| Formula | System | Method | Remark | Result |
|---|---|---|---|---|
| amorphous InGaZnO4 | In atom (neighbours O at 2.03, 2.10, 2.12, 2.17 and 2.24 Å; nearest metal Ga at 2.96 Å; 4.79 Å from the defect) at an O vacancy (charge +1; the missing O was bonded to 1 In, 1 Ga and 2 Zn; nearest metals Ga at 1.8 Å, Zn at 2.1 Å, Zn at 2.1 Å, In at 2.7 Å and In at 3.2 Å) | HSE06 on r²SCAN geometries | a learned potential made the glass; this form is never the stable one in HSE06 | s-projected atomic spin population (PAW sphere) 0.002 electrons; l = 1 projected spin population in the atom's PAW augmentation sphere 0.001 electrons; n_d↑ − n_d↓ in the atom's PAW sphere 0.000 electrons |
| amorphous Ga-Zn oxide (Ga:Zn = 5:1) | Zn atom (neighbours O at 1.88, 1.89 and 2.03 Å; nearest metal Ga at 3.02 Å; 3.93 Å from the defect) at an O vacancy (charge +1; the missing O was bonded to 3 Ga; nearest metals Ga at 1.6 Å, Ga at 1.7 Å, Ga at 2.6 Å, Ga at 3.3 Å and Ga at 3.4 Å) | DFT-r2SCAN | a learned potential made the glass; the structure isn't a minimum in HSE06; this form is never the stable one in HSE06 | s-projected atomic spin population (PAW sphere) -0.001 electrons; l = 1 projected spin population in the atom's PAW augmentation sphere -0.001 electrons; n_d↑ − n_d↓ in the atom's PAW sphere 0.005 electrons |
| amorphous Ga2O3 | Ga atom (neighbours O at 1.82, 1.84, 1.88 and 1.88 Å; nearest metal Ga at 3.11 Å; 4.18 Å from the defect) at an O vacancy (charge +1; the missing O was bonded to 3 Ga; nearest metals Ga at 1.7 Å, Ga at 2.5 Å, Ga at 2.6 Å, Ga at 3.6 Å and Ga at 3.6 Å) | HSE06 on r²SCAN geometries | a learned potential made the glass; this form is never the stable one in HSE06 | s-projected atomic spin population (PAW sphere) 0.004 electrons; l = 1 projected spin population in the atom's PAW augmentation sphere 0.003 electrons; n_d↑ − n_d↓ in the atom's PAW sphere 0.001 electrons |
| amorphous In-Zn oxide (In:Zn = 1:1) | O atom (neighbours Zn at 1.97 Å (which has 4 O), In at 2.15 Å (5 O), In at 2.22 Å (6 O), In at 2.28 Å (5 O); 5.39 Å from the defect) at an O vacancy holding one H (charge 0; as H on metal; the missing O was bonded to 2 In and 2 Zn; nearest metals In at 2.0 Å, Zn at 2.1 Å, In at 2.2 Å, Zn at 2.3 Å and Zn at 3.0 Å) | LAK on r²SCAN geometries | a learned potential made the glass; it may ionize in a larger cell; this form is never the stable one in HSE06 | s-projected atomic spin population (PAW sphere) 0.006 electrons; l = 1 projected spin population in the atom's PAW augmentation sphere 0.063 electrons |
| amorphous In-Ga-Zn-O (In:Ga:Zn = 1:1:4) | In atom (neighbours O at 2.10, 2.14, 2.15, 2.16 and 2.36 Å; nearest metal In at 3.23 Å; 3.93 Å from the defect) at an O vacancy holding one H (charge 0; as H on metal; the missing O was bonded to 2 In and 2 Zn; nearest metals In at 1.9 Å, In at 2.2 Å, Zn at 2.3 Å, Zn at 2.5 Å and In at 3.5 Å) | DFT-r2SCAN | a learned potential made the glass; it may ionize in a larger cell; this form is never the stable one in HSE06 | s-projected atomic spin population (PAW sphere) 0.002 electrons; l = 1 projected spin population in the atom's PAW augmentation sphere 0.000 electrons; n_d↑ − n_d↓ in the atom's PAW sphere 0.000 electrons |
| amorphous In-Ga-Zn-O (In:Ga:Zn = 5:1:6) | Ga atom (neighbours O at 1.85, 1.86 and 1.91 Å; H at 1.58 Å; nearest metal In at 2.99 Å; 1.58 Å from the defect) at an O vacancy holding two H (charge +1; as one H on metal and a hydroxyl; the missing O was bonded to 2 In and 1 Ga; nearest metals Ga at 1.9 Å, In at 2.4 Å, In at 2.5 Å, Zn at 3.2 Å and Zn at 3.7 Å) | DFT-r2SCAN | a learned potential made the glass; this form is never the stable one in HSE06 | s-projected atomic spin population (PAW sphere) 0.012 electrons; l = 1 projected spin population in the atom's PAW augmentation sphere 0.015 electrons; n_d↑ − n_d↓ in the atom's PAW sphere 0.002 electrons |